DFT results

monoclinic AgAuO₃ [Cc, no. 9] by SevenNet-l3i5 (machine-learned potential) -> shear modulus (VRH average) 29.80 GPa, Hill-averaged Young's modulus 77.61 GPa, highest phonon frequency at q = 0 for the cell used in the calculation 547.3 cm^-1, mixing enthalpy with respect to Fdd2 Ag₂O₃ and Fdd2 Au₂O₃ -17.32 meV per atom, Hill-averaged Poisson ratio 0.302, polycrystalline longitudinal sound velocity 3.515 km/s
rhombohedral Mn₂Fe₂Ni₃ [R3m, no. 160] by MACE-MPA-0 (machine-learned potential) -> shear modulus (VRH average) 78.28 GPa, Hill-averaged Young's modulus 198.4 GPa, C11 247.1 GPa, C12 74.77 GPa, C13 71.92 GPa, C33 363.4 GPa